DFT results

r2SCAN+rVV10 gives CuPt-ordered InGaSb2 in R3m an incompressibility of 50 GPa.
r2SCAN predicts that LuPb3 in Pm-3m has a shortest Lu–Pb distance of 3.41 Å.
HSE06 gives Sc3CNS in P-3m1 a calculated energy band gap of 0.0 eV.
r2SCAN gives Ti4AgSe8 in F-43m a ΔHf of -1.1 eV/atom.
r2SCAN gives Ga4IrRh3Sr2 in P-4m2 a shortest Rh–Ga distance of 2.49 Å, a shortest Ir–Ga distance of 2.50 Å and a shortest Sr–Rh distance of 3.24 Å.
r2SCAN predicts that FeYC2 in Cc has a second-order elastic constant C11 of 271 GPa, a second-order elastic constant C12 of 107 GPa, a second-order elastic constant C13 of 79.0 GPa, a second-order elastic constant C22 of 277 GPa, a second-order elastic constant C23 of 80.6 GPa and a second-order elastic constant C33 of 385 GPa.
r2SCAN predicts that AuZr2 in C2/m has a ΔHf of -0.4 eV/atom.
HSE06 gives GaSbS3 in Pnma a calculated minimum direct band gap of 2.33 eV, a calculated band-gap energy (incl. SOC) of 2.13 eV and a calculated minimum vertical band gap in the presence of SOC of 2.31 eV.
r2SCAN gives V2RhPd in P4/mmm a resistivity–mean free path product along the worst axis of 9.86 ×10⁻¹⁶ Ω m².
r2SCAN gives Ni2IrZn in Cmmm a reflectivity (450 nm) of 57 %, a reflectivity (550 nm) of 63 %, a reflectivity (633 nm) of 68 % and a reflectivity (650 nm) of 68 %.
r2SCAN predicts that Pb3La5I in P6_3/mcm has an on-site magnetic moment m_Pb of -0.07 μB.
r2SCAN predicts that Ir3GdB2 in P6/mmm has an imaginary part of the interband dielectric function at 3 eV of 16 and an imaginary part of the interband dielectric function at 5 eV of 11.
r2SCAN predicts that SrPtGeO6 in P-31c has an effective mass of holes in the a–b plane of 1.0 m_0.
r2SCAN predicts that Cu4SeS3 in Pmn21 has a plasma frequency of 4.20 eV, an rms Fermi velocity ⟨v_F²⟩^(1/2) of 3.99 ×10⁵ m/s, a product of resistivity and mean free path of 11.9 ×10⁻¹⁶ Ω m², a minimum unscreened plasma frequency of 4.00 eV, a largest intraband plasma frequency of 4.48 eV and a ρ × λ (best axis) of 10.5 ×10⁻¹⁶ Ω m².
As measured, Tl2CrO4 (Pnma) has a density of 6.94 g/cm³. r2SCAN gives Tl2CrO4 in Pnma a shear modulus of 8.4 GPa, an elastic modulus (E) of 22.9 GPa, a Poisson ratio of 0.35, a crystallographic density Dx of 6.93 g/cc, a bulk modulus of elasticity of 25.7 GPa and a universal anisotropy index (5G_V/GR + KV/KR − 6) of 1.3.
r2SCAN predicts that HfZrCo2 in Cmcm has an average volume per atom of 16 Å³ per atom.
r2SCAN+rVV10 predicts that CdCa2BaCl8 in P2/m has an average volume per atom of 29 Å³ per atom.
r2SCAN predicts that Al2Au5La in Immm has an optical dielectric constant (real part, 633 nm) of -15 and an imaginary part of the dielectric constant at a wavelength of 633 nm of 16.
r2SCAN gives Ca5Ag2Si2 in Cmce an unscreened free-electron (Drude) plasma energy of 1.95 eV, a smallest principal Drude plasma energy ħω_p of 1.84 eV, an energy of the lowest plasmon mode of 11.37 eV, an absorptance averaged over the solar spectrum in the opaque limit of 50 %, a daylight transmission at 10 nm thickness of 36 % and a hyperbolic bandwidth of 0.00 eV.
r2SCAN+rVV10 predicts that Ca2BaP2 in P-3m1 has a second-order elastic constant C11 of 76.8 GPa, a second-order elastic constant C12 of 34.4 GPa, a second-order elastic constant C13 of 29.0 GPa, a second-order elastic constant C33 of 58.9 GPa, a second-order elastic constant C44 of 33.9 GPa and a second-order elastic constant C14 of -2.8 GPa.
r2SCAN gives FeVAs2 in Pmc2_1 a magnetic moment per atom of 0.0 μB/atom.
r2SCAN gives Rh3MgB in Imm2 a ΔHf of -0.4 eV/atom.
r2SCAN predicts that LaPd7O12 in Im-3 has a magnetization of 0.053 T and a spin polarization ratio at the Fermi level of 46 %.
r2SCAN predicts that GaAgSr in C2/m has an average Bader volume of Sr of 20.1 Å^3, an average Bader volume of Ag of 28.1 Å^3 and an average Bader volume of Ga of 26.0 Å^3.
r2SCAN gives LaScAgIn in F-43m a shortest La–Ag distance of 3.22 Å, a shortest La–In distance of 3.22 Å and a shortest Sc–Ag distance of 3.22 Å.
r2SCAN gives Mg2HfIn in P4/mmm an absolute value of the nuclear quadrupole coupling constant of hafnium of 244 MHz, a max. NQR freq. (Hf) of 52.4 MHz, a Vzz(In) of 12.9 ×10²¹ V/m², an EFG asymmetry (In) of 0.00, an absolute value of the nuclear quadrupole coupling constant of indium of 241 MHz and a max. NQR freq. (In) of 40.1 MHz.
r2SCAN+rVV10 gives LaMg2Bi2 in Cmcm a wavelength of the dip in reflectivity of 690 nm and a reflectivity at the dip of 51 %.
r2SCAN+rVV10 predicts that Ba5Sn2P6 in Pbam has an electron effective mass along the c axis of 0.15 m_0, an effective mass of electrons along the crystallographic b axis of 0.36 m_0 and an electron effective mass along [100] of 0.51 m_0.
r2SCAN gives SnMgCe in Pnma a Fermi-level density of states of 0.38 per eV per atom.
r2SCAN gives PuBiLi2S4 in P2/m an average Bader volume of Li of 4.1 Å^3, an average Bader volume of Bi of 21.2 Å^3, an average Bader volume of Pu of 20.1 Å^3 and an average Bader volume of S of 30.8 Å^3.
r2SCAN gives TaHf3B4 in Pm a resistivity–mean free path product along the worst axis of 22.3 ×10⁻¹⁶ Ω m².
r2SCAN predicts that ZnAu2Pt in P4mm has an optical dielectric constant (real part, 633 nm) of -12 and an imaginary part of the dielectric constant at a wavelength of 633 nm of 11.